LDA predicts that Au substituting for Al in B2 IrAl (Pm-3m) (1 in 16) (remark: doubtful: it includes the strain energy of another functional's geometry) has an energy of substitution of 3.03 eV.
r2SCAN gives a substitutional Cl impurity at the O site (site 8 of 9) in monoclinic Al<sub>2</sub>O<sub>3</sub> (Pm, no. 6) (1 in 18) (remark: doubtful) an energy of substitution of 5.35 eV.
SG4 gives Ag substituting for In (site 1 of 3) in Y2PdIn8 (P4/mmm) (1 in 24) (remark: doubtful: it includes the strain energy of another functional's geometry) an energy of substitution of 0.19 eV.
r2SCAN gives a substitutional C impurity at the P site in tetragonal In<sub>4</sub>PAs<sub>2</sub>Sb (P-4m2, no. 115) (1 in 4) an energy of substitution of 3.34 eV.